compound, symmetry, system, method, remark, result
hexagonal LaCeCu2Si2, P-6m2, superlattice with a 2 + 2 repeat, TASK, -, mean density of states in a window of roughly ±0.4 eV centred on EF 0.817 states/eV per atom; spin polarization around the Fermi energy 62.48 %; maximum site-projected spin moment 0.737 μB
tetragonal PtAg5, P4/mmm, -, DFT-LDA, -, calculated Eg 0.00 eV
trigonal ordered Ba0.5Sr0.5MgPH, P3m1, superlattice with a 1 + 1 repeat, PET-OMat-S (machine-learned potential), -, compression modulus 39 GPa
Cs2MoBr6, P-3m1, -, DFT (PBEsol), -, calculated Eg 0.00 eV
epsilon-Cu3Sn, Pmmn, -, r2SCAN meta-GGA, -, mean density of states in a window of roughly ±0.4 eV centred on EF 0.256 states/eV per atom
orthorhombic SrMg2Au, Cmcm, -, DFT (PBEsol), -, V/N 25.5 A^3/atom
SrH2S2, -, "2D slab, two monolayers stacked with a 180° twist, hydrogen above hydrogen", r2SCAN+rVV10, -, electron affinity 1.36 eV
cubic W6SnPb, F4132, superlattice with a 2 + 2 repeat, DFT (PBEsol), -, heat of formation 0.53 eV atom⁻¹
hexagonal ordered NbTaAl0.5Ga0.5, P-6m2, superlattice with a 1 + 1 repeat, HSE06 hybrid DFT, -, mean density of states in a window of roughly ±0.4 eV centred on EF 0.522 states/eV per atom
monoclinic BaSrCoGe, Pm, superlattice with a 1 + 1 repeat, PET-OMat-S (machine-learned potential), -, V/N 33.6 A^3/atom
cubic LiLuPdGe, F-43m, -, TPSS, doubtful: it includes the strain energy of another functional's geometry, heat of formation -0.78 eV atom⁻¹
trigonal ordered Mg0.5Zn0.5S, P3m1, superlattice with a 2 + 2 repeat, r2SCAN meta-GGA, -, compression modulus 68 GPa
CdSiAsP, P-4, 2 + 2 superlattice, HSE06 hybrid DFT, -, CBM effective mass 0.35 mₑ
hexagonal Zr2CuAs2, P63/mmc, -, HSE06 hybrid DFT, -, calculated Eg 0.00 eV
trigonal CaSn2S3, P-3m1, -, PET-MAD-S 1.6 (machine-learned potential), -, compression modulus 59 GPa
orthorhombic LiMgYAg, Pmm2, superlattice with a 4 + 4 repeat, r2SCAN meta-GGA, -, avg. distance from Li to its 8 NNs 3.027 Å